{"formula": "WMoS3Se", "sg": "C2/m", "case": "nanosheet, 2 layers", "xc": "rVV10", "cleaving energy [J/m^2]": 0.5}
{"formula": "Mo2VSe5Te", "sg": "Cm", "case": "nanosheet, 2 layers", "xc": "rVV10", "cleaving energy [J/m^2]": 0.5}